Simulation summary

r²SCAN on HSE06 geometries run on C in Fd-3m, Ru on C's site, charge -1, spin 1/2, about C3v symmetry, nucleus: Ru with 12 C at 1.81 to 2.58 Å, part of the defect and with the most spin (remark: transition-metal guests' couplings missed their lab check; the orbital term is left out, and may be large) finished: isotropic ¹⁰¹Ru hyperfine coupling a = -0.63 MHz, axial ¹⁰¹Ru hyperfine coupling b (A∥ = a + 2b) = -43.7 MHz
PBEsol on HSE06 geometries run on baddeleyite (ZrO2), ruthenium-on-zirconium substitution (RuZr), charge 0, spin 1, about C1 symmetry, nucleus: Ru with 6 O at 1.89 to 2.17 Å, part of the defect and with the most spin (remark: transition-metal guests' couplings missed their lab check; the orbital term is left out, and may be large) finished: isotropic ¹⁰¹Ru hyperfine coupling a = 46.1 MHz, axial ¹⁰¹Ru hyperfine coupling b (A∥ = a + 2b) = -18.4 MHz